First-principles data

Compound; Symmetry; System; Functional; Remark; Result
β-Si3N4; P6_3/m, #176; Si–B complex (SiN–BSi), N site type: 3 × Si at mean 1.73 Å, spin polarization 1 μB at q = -1 and 0 μB at q = -2, metastable minimum used for q = -2; r2SCAN + one-dimensional multiphonon theory with HSE06 coupling; "one charge is never the lowest (negative U); the same atoms are lower as another defect; such values missed their lab check badly, and real capture can be far faster"; direct non-radiative multiphonon capture cross-section for electrons at 300 K, defect initially in charge state -1 7e-20 cm²
amorphous SiO2 with 1.4 free OH per nm²; -; ligand transfer O* + SOBr2 → O-SOBr* + Br*, which hands Br to a top Si atom (originally bonded to 4 O), 1.45 nm² cell; RPBE//r2SCAN+rVV10; "not checked against measurements; a lower path may exist; one patch of a glass that a learned potential made; the barrier may be largely the molecule's release from another site; the site is in a strained three-membered ring; the surface is metastable, as it has a lower form"; "intrinsic activation energy (relative to the adsorbed reactant) 1.79 eV; transition state energy with respect to the separated reactants 2.05 eV; Ea,rev 1.77 eV; maximum energy climb along the reaction path, from any state to a later one 2.05 eV"
hydrogen-terminated silicon (110) with one Si-H bond per top-layer atom; -; "etch step F2(g) → F (on the site's neighbour Si) + F (on the site's own Si), with the surface's Si-Si parted (the first reaction of F2 near the Si-Si back bond of (*Si)(*SiH)SiF2; once the site has reacted with 1 HF), cell area 1.25 nm²"; HSE06-D3(BJ)//r2SCAN+rVV10; "its electronic state is in doubt; its k-points omit Γ, so the gap may be too wide; the saddle may be that of another motion"; calculated energy gap Eg of the thin slab with its surface states at the transition state 1.46 eV
w-AlN; -; W-on-Al substitution (WAl), M_tot = 0 μ_B at q = +3, M_tot = 1 μ_B at q = +2; DD-r2SCAN; -; "triple donor level (3+/2+) above Ev 2.03 eV; triple donor level (3+/2+) below Ec 4.62 eV"
amorphous In-Ga oxide (In:Ga = 1:5); -; "O atom (bonded to 3 Ga; 3.72 Å from the defect) at an O vacancy holding one H (charge +1; as H on metal; the missing O was bonded to 3 Ga; nearest metals Ga at 1.9 Å, Ga at 2.1 Å, Ga at 2.4 Å, Ga at 3.4 Å and Ga at 3.6 Å)"; HSE06 on r2SCAN geometries; "such values missed their lab check; a learned potential made the glass; includes a lasting rearrangement of the glass"; ¹⁷O C_Q 7.22 MHz
(110)-oriented rock-salt MgO/ZnO superlattice; -; layering 1/1 (cation planes), stress-free, SG P4/mmm, pseudocubic frame with a ≤ b, single-domain, 0 K, clamped lattice; DFT (LDA); "not checked against measurements; r2SCAN+rVV10 misses the rise in permittivity seen in real (Be,Mg)O films"; "out-of-plane εr between E = ±1 MV/cm 15.4; induced dipole moment per unit volume perpendicular to the layers at 1 MV/cm 1.27 μC cm⁻²; out-of-plane ESD at 1 MV/cm 0.64 J/cm³"
Si-site B at the commensurate tetragonal MoSi2(110)/TiN(111) heterointerface, Ti-terminated on the TiN side; -; 0.71 nm² of interface per solute atom, surface cell ratio 4:9, relative rotation 0.1°, residual TiN strain 0.9% / 0.6%; DFT-r2SCAN; "not checked against measurements; an idealized interface, with no sites tried inside the TiN; the conductor would break within itself first"; substitutional-solute segregation energy to the MoSi2 fracture surface from bulk MoSi2 (negative for favorable segregation) -0.32 eV
the reaction CH3NH* → CH3N* + H* on Al-terminated Ni2Al3(10-11); -; -; RPBE//rev-vdW-DF2; not checked against measurements; energy of reaction with all species adsorbed separately 0.14 eV
reaction Rh(MeCp)* + O* → Rh(cyclo[C(CH2)CHCHCHCH])* + OH* on Rh(111); -; -; harmonic transition-state theory on optB88-vdW//rev-vdW-DF2; "the same calculation in rev-vdW-DF2 missed its lab check on barriers; an adsorbate's ring lies on the surface, and has nearly left its metal; the barrier may be too low, as DFT didn't follow the whole path"; log10 of the reverse rate constant in s⁻¹ at 300 °C, per site at unit coverages 5.9
NO adsorbed on Si0.5Ge0.5(100), with OH on each dimer's Si and H on its Ge, on alternate sides of the row; -; coverage 0.82 per nm², reacted: its N on 1 Ge and 1 Si, inserted into a surface bond, and in the surface 1 Ge-Si bond opened; ωB97M-V//r2SCAN+rVV10; "not checked against measurements; one random arrangement of the alloy; other products may be lower"; reactive adsorption energy E_ads vs. gas-phase adsorbate (more negative = stronger binding) -1.30 eV
a-TiSi2O6; -; one CO molecule; r2SCAN on r2SCAN+rVV10 geometries; "not checked against measurements; a learned potential made the glass; in some cells counted from a lower form of the glass"; median diffusion barrier over 5 cells (highest point on the lowest-barrier path through the glass, relative to the lowest-energy site) 1.34 eV
amorphous InGaZnO4 (cooled at 3 K/ps); -; O atom (bonded to 1 In and 3 Zn at 1.97 to 2.08 Å), defect-free, quenched sample 6; LAK on r2SCAN geometries; "such values missed their lab check; a learned potential made the glass"; ¹⁷O C_Q -2.48 MHz